Calculated properties

When one fluorine atom incorporated on the scandium sublattice of Al3Sc at 0.2 Å below the Al/Sc-terminated (111) face (F relaxes off the site) is calculated with rev-vdW-DF2 (remark: this method missed its lab check on pure metals), the substitution energy (F taken from gaseous HF minus ½ H2, Sc returned to solid Sc) is 0.49 eV and the segregation energy (from the like site 4.9 Å deep, negative if this site is favored) is -1.78 eV.